Simulation summary

| Crystal | Symmetry | Functional | Net magnetic moment [μB/atom] |
|---|---|---|---|
| Ge2MoSe2F4 | P-6m2, #187 | rev-vdW-DF2 | 0.00 |
| Hg3AsSe4I | P6_3mc, #186 | HSE06+D3 | 0.00 |
| Ca2SnGe2 | P4/mbm | r2SCAN meta-GGA | 0.00 |
| ordered Ga0.5Al0.5As | P3m1, #156 | r²SCAN+rVV10 | 0.00 |
| D022 VAl3 | I4/mmm | r2SCAN meta-GGA | 0.00 |
| KBaInBr4 | Pnma, #62 | r²SCAN+rVV10 | 0.00 |
| RaCuP | P63/mmc | r²SCAN+rVV10 | 0.00 |
| Tl2PdI4 | P4/mmm, #123 | r²SCAN+rVV10 | 0.00 |